r²SCAN+rVV10 predicts that the (302) surface plane of TlAgCdTe<sub>2</sub> (space group Pnma) (remark: perhaps lowered by a distortion) has a surface formation energy of 0.39 J/m2.
DFT (r2SCAN) predicts that LiCu<sub>5</sub>Mg<sub>3</sub>Zn<sub>4</sub>Al<sub>4</sub>Se<sub>16</sub> (space group P1) has a magnetic moment of 0.00 Bohr magnetons per atom.
hybrid DFT (HSE06) predicts that Na<sub>5</sub>In<sub>2</sub>Ga<sub>3</sub>O<sub>10</sub> (space group P-1) has a computed direct gap E<sub>g</sub>^dir of 4.38 eV and a computed band gap including spin-orbit coupling of 4.29 eV.
DFT (r2SCAN) predicts that NiRh<sub>3</sub>O<sub>8</sub> (space group P2) has a formation energy of -0.88 eV per atom.
an optimally tuned hybrid (PBE-based) gives NaMg<sub>2</sub>GaTe<sub>4</sub> (space group Pmn2<sub>1</sub>) a tuned SR EXX fraction of 38.9 % and a quadratic spread of the Wannier function used to tune the functional of 2.93 Å².
DFT-PBEsol predicts that Cs<sub>3</sub>Nb<sub>8</sub>O<sub>12</sub> (space group I4mm) has an atomic volume of 15.1 A^3/atom.
DFT (r2SCAN) predicts that Ta<sub>2</sub>V<sub>3</sub>S<sub>8</sub> (space group C2/m) has an atomic volume of 18.2 A^3/atom.
DFT (r2SCAN) gives GdGe39AsSe32S7 (space group P1) (remark: the magnetic order is undecided) a max. atomic moment of 7.00 Bohr magnetons, a J<sub>s</sub> of 0.04 T and an energy advantage of parallel spin alignment over the best alternative arrangement of 0.0 meV per magnetic atom.